Computed values

Within PBEsol ΔSCF on r2SCAN+rVV10 geometries, a C atom (in C2H6Si; bonded to 3 H and Si; one of 2 alike) of the adsorbed product of the step O-SiMe2(NMe2)* + H → O-SiMe2* + HNMe2 (earlier: SiMe2(NMe2)2 binds at O-H and loses NMe2 as HNMe2) on α-cristobalite SiO₂(101) surface with 4.9 single silanol groups per nm² (surface concentration Γ = 0.61 nm⁻²) (remark: not checked against measurements; the product may have lower forms) is found to have a C 1s BE shift referenced to C attached to 3 H and one Si in BDMADMS vapor of 0.42 eV.
Within RPBE ΔSCF on r2SCAN+rVV10 geometries, a C atom (in C4F5; bonded to F and 2 C, and to Ru of the surface; one of 2 alike) of reacted hexafluorobutadiene (split into F (on Ru) and C4F5 (on O and Ru)) on Ru(0001)-(2×2) with 0.25 ML of O in hcp sites (surface concentration Γ = 0.99 nm⁻²) (remark: not checked against measurements; other products may be lower) is found to have a core-level C 1s binding-energy shift (relative to C bonded to 2 C and F in gaseous C4F6, after adding the adsorbate-free surface's work function) of -3.45 eV.
A C atom (in C7H9Ru; bonded to 3 C and Ru) of the adsorbed product of the step O-H* + Ru(EtCp)2 → O-Ru(EtCp)* + EtCpH on hydroxylated monoclinic HfO2(-111), with 2.3 terminal OH and 2.3 bridging OH per nm² (coverage 0.76 per nm²) was studied in PBEsol ΔSCF on r2SCAN+rVV10 geometries (remark: not checked against measurements; the product may have lower forms), where its core-level C 1s binding-energy shift (relative to C bonded to 3 C and Ru in gaseous Ru(EtCp)2) equals 0.14 eV.
A C atom (in C3H7Cl2Si; bonded to 2 H, C and Si) of the adsorbed product of the step O-H* + Si(nPr)Cl3 → O-Si(nPr)Cl2* + HCl on hydroxylated (0001) surface of α-Al₂O₃ with a bridging OH density of 15.3 nm⁻² (surface concentration Γ = 0.73 nm⁻²) was studied in r2SCAN ΔSCF on r2SCAN+rVV10 geometries (remark: not checked against measurements; the product may have lower forms), where its core-level C 1s binding-energy shift (relative to C bonded to 2 H, C and Si in gaseous Si(nPr)Cl3) equals -2.23 eV, its initial-state part of the C 1s shift (relative to C bonded to 2 H, C and Si in gaseous Si(nPr)Cl3) equals -1.39 eV and its final-state (screening) part of the C 1s shift (relative to C bonded to 2 H, C and Si in gaseous Si(nPr)Cl3) equals -0.84 eV.